First-principles data

Task: estimate the HSE06 result for GaBN2 (P3m1) (+1% biaxial strain in the (0001) plane).
Answer: calculated band gap 4.81 eV

Q: What does N12-SX give for tetragonal Nb$_2$Au (I4/mcm)?
A: The calculated band gap is 0.00 eV.

Task: estimate the HSE12s result for PdAl2 (Fm-3m) (-1% biaxial strain in the (110) plane).
Answer: calculated band gap 0.00 eV

Q: What does r2SCAN give for tetragonal Ta$_4$FeCu$_3$ (P4/mmm) (on the lattice of Zr4FeCu3)?
A: The calculated band gap is 0.00 eV.

Task: estimate the M08-SO result for tetragonal Mg$_2$CdZnTe$_4$ (I$\bar{4}$2m) (-1% biaxial strain in the (001) plane).
Answer: calculated band gap 3.66 eV

Task: estimate the MN12-SX result for monoclinic Y$_4$Ag$_4$Se$_3$STe$_4$ (Pm) (+5.4% shear strain between [001] and [010]).
Answer: calculated band gap 2.19 eV

Q: What does evGW0@r2SCAN give for monoclinic Cu$_2$ZnSiS$_3$Te (Cc)?
A: The calculated band gap is 1.18 eV.

Task: estimate the PBEsol result for tetragonal Ba$_4$Rh$_2$Au$_2$CN (I4/mmm).
Answer: calculated band gap 0.00 eV

Task: estimate the r2SCAN+D3(BJ) result for orthorhombic ScHTeSe (Cmc2$_1$).
Answer: calculated band gap 0.43 eV

Task: estimate the HSE06 result for orthorhombic MnMoAs$_2$ (Pmn2$_1$) (spins up-down-up-down).
Answer: calculated band gap 0.00 eV

Q: What does PBEsol give for orthorhombic Au$_6$Cu$_5$ (Immm)?
A: The calculated band gap is 0.00 eV.

Q: What does WC give for hexagonal BaGe$_3$O$_4$ (P$\bar{6}$2c) (+0.8% biaxial strain in the (10-10) plane)?
A: The calculated band gap is 2.09 eV.